formula, case, theory, remark, shortest Co–Si bond length [Å], longest Co-Si bond distance [Å], Co–C bond length to the adsorbate [Å]
clean Si-Co-Si trilayer-terminated CoSi₂(111), "surface Co atom (bonded to 7 Si, and to C of the adsorbate; 1.2 Å below the adsorbate-free surface's top heavy atom) beside intact adsorbed W(CO)6, areal coverage of 0.91 per square nanometer", r²SCAN+rVV10, "partly dissociated, with a bond stretched by over 18%; at best metastable, as a reacted form is lower", 2.19, 2.42, 2.01